V2Re in I4/mmm was studied in BEEF-vdW, where its net magnetization equals 0.00 Bohr magnetons per atom. a Zn2P2Se6(10-17) slab in R-3 was studied in r²SCAN, where its surface formation energy equals 0.10 J/m2. Mg6CoO7 in R-3 was studied in r2SCAN, Reuss's bound at 300 K, where its bulk modulus (Reuss bound) at 300 K calculated with r²SCAN equals 162.0 GPa. Ca3Ga2P4 in C2/c was studied in the study of doping limits (r2SCAN, against HSE06's band edges), where its n-type Fermi-level limit below EC equals 0.28 eV and its VBM-referenced Fermi energy at the hole-doping limit equals -0.37 eV. Within HSE06, K2Mo6Se3S3 in P-6 is found to have a calculated E_gap of 0.00 eV. Within r²SCAN, CsZr3CoP2S2 in R-3m is found to have a bulk modulus B0 of 96 GPa. Within r²SCAN, Ir2Pt in P-3m1 is found to have a volume of 14.6 Å^3/atom. a cubic inverse perovskite Ca3SiO(100) slab was studied in r2SCAN+rVV10, where its surface formation energy equals 1.17 J/m2. Within r²SCAN, LaBiW2O9 in C2/c is found to have a bulk modulus B0 of 34 GPa. Ti4W8Au3 in I4mm was studied in r²SCAN, where its rigidity modulus equals 86 GPa and its Young modulus equals 227 GPa. Within r²SCAN, Sc2SbSe in Pmmn is found to have an elongation of the equilibrium crystal shape of 1.02, a particle flatness (Wulff model) of 1.15, a percentage of total facet area from the dominant form in the equilibrium morphology of 24 %, an area-averaged γ of the equilibrium crystal shape (ECS) of 0.85 J/m2, a formation energy of a 5 nm nanoparticle of -1.301 eV/atom and a Wadell sphericity of the Wulff polyhedron of 0.93. Within r2SCAN+rVV10, a MgSi4C3N2(100) slab in I-4m2 is found to have a surface formation energy of 3.02 J/m2. B3AsP2 in Cc was studied in r2SCAN+rVV10, where its net magnetization equals 0.00 Bohr magnetons per atom. W2MoSe3S3 in Cmc21 was studied in r2SCAN+rVV10, where its net magnetization equals 0.00 Bohr magnetons per atom. A N substitutional on O in Zn2Ga2O5 in R3m was studied in the study of a defect (r2SCAN, along one configuration coordinate), where its HR factor of the defect equals 15.8 and its width of the acceptor-related luminescence band at room temperature equals 0.55 eV. Within r2SCAN+rVV10, a Sc6In5S11(0001) slab in P-3m1 is found to have a work function of 3.54 eV. Ba2LaZr3AsO8 in Pmma was studied in r²SCAN, where its ΔHf equals -3.35 eV/atom. Within HSE06+D3, UGeTe4 in Cmc21 is found to have a net magnetization of 0.00 Bohr magnetons per atom. Within r²SCAN, Tl2Sc6Sb3Te6 in P-31m is found to have a ΔHf of -1.12 eV/atom. Within HSE06, LiCu3ZnSi2S7 in Cc is found to have a calculated lowest direct bandgap of 1.74 eV, a calculated density of 3.50 g cm⁻³ and a decomposition energy ΔEd (compound minus competing phases) of 23 meV atom⁻¹. CaTiN2 in Cmc21 was studied in r²SCAN (remark: −0.61 eV and −0.47 eV on other faces), where its E_ads(H) from r2SCAN equals -0.18 eV. Within r²SCAN, the (20-1) surface of Mg3HfSn4I18 in C2 is found to have a surface formation energy of 0.06 J/m2. Within r2SCAN+rVV10, Cd14SnTe16 in P-42m is found to have a calculated density of 5.74 g cm⁻³ and a cohesive energy per atom of 2.48 eV/atom. Within r²SCAN, YPt3Be2 in P6/mmm is found to have a net magnetization of 0.00 Bohr magnetons per atom. Within HSE06, rhombohedral C60 polymer (C) is found to have a calculated lowest direct bandgap of 1.45 eV. Experimentally, C (diamond) has a smallest direct gap of 7.3 eV (E0' transition). a Sc3Hf2N4(101) slab in C2/m was studied in r²SCAN, where its surface formation energy equals 1.66 J/m2. Within r²SCAN, V2Tc2CoSi in P-3m1 is found to have a calculated E_gap of 0.00 eV. Within r2SCAN+rVV10, a Tl2S(0001) slab in P63/mmc is found to have a VBM depth below vacuum of 4.51 eV. Within r2SCAN+U, SrMnO4 in P21/c (remark: the magnetic order is undecided) is found to have a maximum on-site magnetic moment of 0.85 μ_B, a magnetisation μ0M of 0.14 T and an energy gain of the FM state over the most stable alternative spin configuration of 1 meV per magnetic atom. Within r²SCAN, Ba3InO in Imma is found to have a volume of 33.4 Å^3/atom. B2 ScCu (non-spin-polarized) was studied in r²SCAN, where its ΔHf equals -0.27 eV/atom. Within r2SCAN+rVV10, T12-Ge is found to have a net magnetization of 0.00 Bohr magnetons per atom.